[DFT-r2SCAN] Al2Ni3Si (Cmmm, no. 65): N_3d(E_F) of Ni in states/(eV·Ni atom) = 0.42, N_3p(E_F) of Al in states/(eV·Al atom) = 0.18, N_3p(E_F) of Si in states/(eV·Si atom) = 0.29
[DFT-r2SCAN] Ru5Ta2B2P (P4/mbm, no. 127): N_5d(E_F) of Ta in states/(eV·Ta atom) = 0.38, N_4d(E_F) of Ru in states/(eV·Ru atom) = 0.21, N_2p(E_F) of B in states/(eV·B atom) = 0.060, N_3p(E_F) of P in states/(eV·P atom) = 0.082